Crystal & Space group & Theory & Result \\
\hline
CuZnP2O7 & P-1 & r²SCAN+U & 3d-projected electron count per Cu site in the occupied bands 9.2; occupied Cu 3d band centre relative to the VBM -3.00 eV; 3d-projected electron count per Zn site in the occupied bands 10; occupied Zn 3d band centre relative to the VBM -4.11 eV; 3p-projected electron count per P site in the occupied bands 1.1; occupied P 3p band centre relative to the VBM -5.57 eV \\
C22H28Br2N4O2PtS2 & P-1 & hybrid DFT (HSE06) & calculated smallest valence-to-conduction band separation at the same k-point 3.26 eV; calculated E_g (with SOC) 3.14 eV; calculated direct band gap with SOC 3.14 eV \\